Simulation summary

DFT (r2SCAN) run on Cd2Hg3Te5 (100) surface in Imm2, 9.2 Å thick layer finished: surface energy γ = 0.19 J m⁻²
DFT (r2SCAN) run on Ta6Ni7 in R-3m finished: electronic density of states near the Fermi level (within about 0.4 eV) = 0.969 states/eV per atom
DFT (LDA) run on PbSnSe2 in R-3m, chlorine substitutional on selenium (next to 6 Pb), site fraction 1/16 finished: ΔE_sub = -0.38 eV
hybrid DFT (HSE06) run on B2 LuCd (110) surface, 10.2 Å thick layer finished: WF = 3.87 eV
DFT (r2SCAN) run on MgIn2Ru3Co6C3 in C2/m finished: magnetic moment per atom = 0.33 μB per atom
PBEsol+DMFT run on TiCu2 (10-10) surface in P63/mmc, 4.2 Å thick layer finished: long-time d-shell moment in the paramagnet (maximum over sites) = 0.680 μB, max. instantaneous d moment = 1.786 μB, mass enhancement m*/m = 1.549
HSEsol run on Ti2Cu3Si (10-10) surface in P63/mmc, 8.4 Å thick layer finished: WF = 3.94 eV
OFR2 run on TaSnSe2 in P-6m2, Sb substituting for Sn, 1 in 9 finished: electronic density of states near the Fermi level (within about 0.4 eV) = 0.380 states/eV per atom